First-principles data

Compound, Case, Method, Smallest bond length between I of the adsorbate and Ru of the surface [Å]
I adatom on Ru(0001) precovered with 7.9 Cl atoms per nm², cell cross-section 1.02 nm^2, rev-vdW-DF2, 2.61